Calculated properties

Formula  Symmetry  Theory  Theoretical density [g/cm3]  Energy relative to competing phases [meV atom⁻¹]  Energy of cohesion [eV/atom]  Electronic density of states at the Fermi level N(E_F) [per eV per atom]
tetragonal Ca4PtSb2  P4/mmm, No. 123  PBE  4.81  82  3.55  0.16